Relaxed structures from a DFT study of a vacancy of S next to interstitial H in MoS2 (P63/mmc); 2H polytype, at the measured lattice

They can include metastable forms, forms that only their symmetry keeps from distorting, and reference structures, such as a clean host or a free molecule. Many lattices were held, and may come from another functional. Learned potentials proposed many of the starting structures, and made any amorphous part.

A supercell with the defect (1 H, 24 Mo and 47 S atoms, charge -1, net moment 2 μB), relaxed in r2SCAN:
72
Lattice="0 10.9777 0 9.507 -5.4889 0 -3.169 0 -12.324" pbc="T T T"
S -0.002 3.654 -10.867
S 3.168 -1.838 -10.769
S 6.323 -1.842 -10.804
S -1.602 0.903 -10.805
S 1.596 0.903 -10.805
S 4.76 0.903 -10.771
S 3.179 3.647 -10.803
S 6.333 3.651 -10.77
S -1.588 6.412 -10.803
S 1.583 6.412 -10.803
S 4.741 6.392 -10.77
S -0.003 9.153 -10.777
Mo -0.003 1.844 -9.303
Mo -1.569 4.557 -9.298
Mo 1.563 4.557 -9.298
Mo 6.34 -3.662 -9.235
Mo 1.581 -0.907 -9.227
Mo 4.761 -0.928 -9.223
Mo 3.161 1.827 -9.235
Mo 6.345 1.816 -9.223
Mo 4.739 4.561 -9.222
Mo -0.004 7.309 -9.238
Mo 3.154 7.305 -9.222
Mo -1.588 10.07 -9.227
H -0.005 3.654 -8.359
S 3.165 -1.835 -7.671
S 6.399 -1.834 -7.691
S 4.751 0.908 -7.679
S -1.554 0.963 -7.694
S 1.549 0.964 -7.694
S 3.103 3.654 -7.691
S 6.337 3.654 -7.671
S -1.554 6.343 -7.692
S 1.548 6.343 -7.692
S 4.751 6.397 -7.678
S -0.003 9.144 -7.683
S 6.342 -3.649 -4.645
S 1.586 -0.905 -4.644
S 4.757 -0.907 -4.645
S 7.93 -0.909 -4.643
S 0.002 1.844 -4.643
S 3.17 1.839 -4.644
S 6.341 1.838 -4.645
S 1.582 4.581 -4.643
S 4.754 4.582 -4.645
S 7.925 4.584 -4.645
S 0.002 7.327 -4.645
S 3.17 7.327 -4.645
Mo 7.925 -4.565 -3.09
Mo 3.171 -1.821 -3.091
Mo 6.342 -1.821 -3.09
Mo 1.586 0.924 -3.089
Mo 4.756 0.924 -3.091
Mo 7.926 0.923 -3.09
Mo 0.003 3.668 -3.082
Mo 3.171 3.669 -3.089
Mo 6.341 3.668 -3.091
Mo 1.586 6.412 -3.09
Mo 4.757 6.413 -3.091
Mo 0.002 9.157 -3.09
S 6.34 -3.651 -1.535
S 1.586 -0.907 -1.535
S 4.755 -0.907 -1.536
S 7.923 -0.905 -1.532
S 0.001 1.836 -1.532
S 3.172 1.837 -1.536
S 6.34 1.838 -1.537
S 1.588 4.584 -1.533
S 4.757 4.583 -1.537
S 7.925 4.583 -1.536
S 0.002 7.328 -1.535
S 3.171 7.328 -1.536

A supercell with the defect (1 H, 24 Mo and 47 S atoms, charge -1, net moment 2 μB), relaxed in HSE06:
72
Lattice="0 10.9777 0 9.507 -5.4889 0 -3.169 0 -12.324" pbc="T T T"
S -0.003 3.657 -10.852
S 3.166 -1.835 -10.754
S 6.321 -1.842 -10.786
S -1.606 0.907 -10.788
S 1.599 0.907 -10.788
S 4.76 0.906 -10.755
S 3.179 3.647 -10.786
S 6.332 3.655 -10.754
S -1.587 6.418 -10.786
S 1.579 6.418 -10.786
S 4.738 6.395 -10.754
S -0.004 9.157 -10.762
Mo -0.004 1.843 -9.303
Mo -1.573 4.563 -9.298
Mo 1.565 4.563 -9.298
Mo 6.335 -3.66 -9.233
Mo 1.58 -0.905 -9.228
Mo 4.759 -0.924 -9.224
Mo 3.163 1.828 -9.233
Mo 6.344 1.82 -9.224
Mo 4.738 4.565 -9.223
Mo -0.005 7.316 -9.236
Mo 3.154 7.309 -9.223
Mo -1.59 10.073 -9.228
H -0.005 3.662 -8.366
S 3.164 -1.831 -7.688
S 6.393 -1.831 -7.707
S 4.753 0.91 -7.694
S -1.558 0.962 -7.71
S 1.551 0.962 -7.71
S 3.107 3.657 -7.707
S 6.336 3.657 -7.688
S -1.558 6.351 -7.709
S 1.549 6.351 -7.708
S 4.747 6.399 -7.693
S -0.004 9.15 -7.699
S 6.343 -3.653 -4.629
S 1.587 -0.908 -4.628
S 4.758 -0.91 -4.629
S 7.93 -0.912 -4.628
S 0.003 1.84 -4.627
S 3.171 1.836 -4.628
S 6.342 1.835 -4.629
S 1.584 4.577 -4.627
S 4.756 4.579 -4.629
S 7.926 4.58 -4.629
S 0.003 7.323 -4.629
S 3.171 7.324 -4.629
Mo 7.927 -4.568 -3.091
Mo 3.173 -1.824 -3.091
Mo 6.343 -1.824 -3.091
Mo 1.588 0.92 -3.09
Mo 4.757 0.92 -3.091
Mo 7.927 0.919 -3.091
Mo 0.004 3.665 -3.084
Mo 3.172 3.665 -3.09
Mo 6.342 3.665 -3.091
Mo 1.588 6.409 -3.09
Mo 4.758 6.409 -3.092
Mo 0.004 9.153 -3.091
S 6.341 -3.654 -1.552
S 1.587 -0.91 -1.552
S 4.757 -0.91 -1.553
S 7.924 -0.908 -1.55
S 3.173 1.834 -1.553
S 6.342 1.835 -1.554
S 1.589 4.581 -1.55
S 4.758 4.58 -1.553
S 7.926 4.579 -1.553
S 0.003 7.324 -1.552
S 3.173 7.324 -1.553
S 0.003 1.833 -1.55

A supercell with the defect (1 H, 24 Mo and 47 S atoms, charge -1, net moment 2 μB), relaxed in PBEsol:
72
Lattice="0 10.9777 0 9.507 -5.4889 0 -3.169 0 -12.324" pbc="T T T"
S -0.004 3.652 -10.857
S 3.167 -1.841 -10.769
S 6.323 -1.842 -10.801
S -1.599 0.901 -10.803
S 1.59 0.901 -10.803
S 4.757 0.901 -10.77
S 3.176 3.647 -10.801
S 6.331 3.648 -10.769
S -1.592 6.405 -10.801
S 1.584 6.405 -10.8
S 4.742 6.39 -10.769
S -0.004 9.148 -10.776
Mo -0.005 1.839 -9.3
Mo -1.573 4.556 -9.295
Mo 1.564 4.555 -9.295
Mo 6.342 -3.663 -9.239
Mo 1.58 -0.91 -9.23
Mo 4.758 -0.931 -9.225
Mo 3.157 1.825 -9.238
Mo 6.343 1.813 -9.225
Mo 4.738 4.558 -9.224
Mo -0.005 7.303 -9.242
Mo 3.153 7.302 -9.224
Mo -1.591 10.067 -9.23
H -0.006 3.652 -8.358
S 3.162 -1.838 -7.676
S 6.394 -1.836 -7.696
S 4.747 0.906 -7.685
S -1.555 0.957 -7.699
S 1.547 0.958 -7.699
S 3.105 3.652 -7.696
S 6.336 3.65 -7.676
S -1.558 6.343 -7.698
S 1.549 6.342 -7.698
S 4.753 6.395 -7.685
S -0.004 9.139 -7.691
S 6.344 -3.646 -4.641
S 1.588 -0.902 -4.641
S 4.758 -0.904 -4.641
S 7.93 -0.905 -4.637
S 0.004 1.845 -4.636
S 3.17 1.843 -4.641
S 6.343 1.841 -4.642
S 1.585 4.585 -4.637
S 4.755 4.585 -4.642
S 7.926 4.587 -4.642
S 0.004 7.329 -4.641
S 3.171 7.33 -4.641
Mo 7.927 -4.562 -3.088
Mo 3.173 -1.818 -3.09
Mo 6.343 -1.818 -3.088
Mo 1.588 0.927 -3.088
Mo 4.758 0.927 -3.091
Mo 7.927 0.926 -3.089
Mo 0.005 3.671 -3.081
Mo 3.173 3.672 -3.088
Mo 6.342 3.671 -3.091
Mo 1.588 6.416 -3.088
Mo 4.759 6.416 -3.091
Mo 0.004 9.16 -3.09
S 6.341 -3.648 -1.537
S 1.587 -0.905 -1.538
S 4.756 -0.903 -1.538
S 7.924 -0.901 -1.534
S 0.003 1.838 -1.534
S 3.174 1.84 -1.538
S 6.341 1.842 -1.54
S 1.59 4.588 -1.534
S 4.759 4.586 -1.539
S 7.926 4.584 -1.538
S 0.003 7.331 -1.537
S 3.174 7.331 -1.539

A supercell with the defect (1 H, 24 Mo and 47 S atoms, charge -1, net moment 2 μB), relaxed in RPBE:
72
Lattice="0 10.9777 0 9.507 -5.4889 0 -3.169 0 -12.324" pbc="T T T"
S -0.003 3.653 -10.875
S 3.168 -1.84 -10.78
S 6.324 -1.842 -10.814
S -1.599 0.901 -10.816
S 1.592 0.901 -10.816
S 4.759 0.902 -10.781
S 3.177 3.647 -10.814
S 6.333 3.649 -10.78
S -1.59 6.407 -10.814
S 1.585 6.407 -10.813
S 4.742 6.391 -10.781
S -0.003 9.15 -10.787
Mo -0.004 1.843 -9.297
Mo -1.569 4.555 -9.293
Mo 1.562 4.554 -9.293
Mo 6.343 -3.662 -9.234
Mo 1.581 -0.909 -9.225
Mo 4.761 -0.93 -9.22
Mo 3.157 1.826 -9.234
Mo 6.345 1.813 -9.22
Mo 4.738 4.559 -9.219
Mo -0.004 7.303 -9.237
Mo 3.154 7.302 -9.219
Mo -1.589 10.069 -9.224
H -0.005 3.654 -8.346
S 3.164 -1.837 -7.656
S 6.401 -1.835 -7.675
S 4.748 0.907 -7.665
S -1.552 0.963 -7.678
S 1.546 0.963 -7.678
S 3.101 3.653 -7.675
S 6.336 3.651 -7.656
S -1.554 6.339 -7.676
S 1.547 6.339 -7.676
S 4.753 6.396 -7.664
S -0.003 9.14 -7.67
S 6.342 -3.647 -4.661
S 1.586 -0.903 -4.659
S 4.757 -0.905 -4.66
S 7.93 -0.907 -4.661
S 0.002 1.846 -4.66
S 3.17 1.841 -4.66
S 6.342 1.84 -4.66
S 1.582 4.583 -4.66
S 4.754 4.584 -4.66
S 7.925 4.586 -4.66
S 0.003 7.329 -4.66
S 3.17 7.329 -4.66
Mo 7.926 -4.562 -3.093
Mo 3.172 -1.819 -3.092
Mo 6.343 -1.818 -3.092
Mo 1.586 0.927 -3.092
Mo 4.757 0.926 -3.094
Mo 7.926 0.925 -3.093
Mo 0.003 3.67 -3.087
Mo 3.171 3.671 -3.092
Mo 6.341 3.67 -3.093
Mo 1.587 6.414 -3.093
Mo 4.757 6.415 -3.093
Mo 0.003 9.159 -3.092
S 6.341 -3.648 -1.525
S 1.586 -0.905 -1.525
S 4.756 -0.905 -1.525
S 7.924 -0.903 -1.523
S 0.002 1.838 -1.523
S 3.172 1.839 -1.526
S 6.341 1.84 -1.526
S 1.588 4.586 -1.523
S 4.757 4.585 -1.526
S 7.925 4.585 -1.525
S 0.002 7.329 -1.525
S 3.172 7.329 -1.526
